First-principles data

F/Si(100)-(2×1) (two F per dimer, one on each atom), one impact of a neutral 25 eV Ne atom, incident along the normal, aimed at a point 0.1 Å from the highest Si atom, on a line that passes 0.59 Å from F 1.5 Å above the top and 0.10 Å from Si at the top, slab at 0 K, depths below the host's highest atom, negative above it; r2SCAN molecular dynamics (remark: one trajectory, not a mean); substrate kinetic energy Ek at 32.2 fs 15.30 eV; substrate kinetic energy Ek at 48 fs 17.00 eV; substrate kinetic energy Ek at 81 fs 11.81 eV; substrate kinetic energy Ek at 97.9 fs 10.49 eV; substrate kinetic energy Ek at 119.4 fs 7.10 eV; substrate kinetic energy Ek at 158.4 fs 5.21 eV